DFT results

## HfSi2 [Cmcm], off-center N on Si's site, the 4c Si site whose nearest neighbor is Si at 2.39 Å
r²SCAN results
relaxation volume in a 216-site supercell: -0.7 Å3
shortest defect–Si distance: 1.80 Å
off-centre displacement of the N defect atom from its site: 0.72 Å
Bader charge of the N defect atom: -1.83 e

## bare α-Al₂O₃ (0001) substrate, Cl atom (bonded to Ti) of intact adsorbed TiCl4, coverage 0.73 per nm²
r2SCAN ΔSCF on r2SCAN+rVV10 geometries results
remark: not checked against measurements; partly dissociated, with a bond stretched by over 18%
Cl 2p3/2 binding energy minus that of Cl bonded to Ti in gaseous TiCl₄: -2.66 eV
ΔBE_initial(Cl 2p3/2) vs. Cl bonded to Ti in TiCl₄(g): -1.35 eV
electronic relaxation part of the chlorine 2p3/2 XPS shift, referenced to Cl attached to Ti in TiCl₄ vapour: -1.31 eV